Simulation summary

HSE run on Cu3Al4SbSe6 (R3) finished: theoretical band gap = 2.42 eV
HSE run on BaNb2O6 (Pmma) finished: energy of formation = -2.92 eV/atom